DFT results

According to vdW-DF-C09, Pt$_3$TeSe$_2$S$_3$ (#8) (remark: doubtful: it includes the strain energy of another functional's geometry) has a mixing energy relative to Pt$_3$TeS$_5$ and Pt$_3$TeSe$_5$ in the Cm structure of -1.086 meV per atom.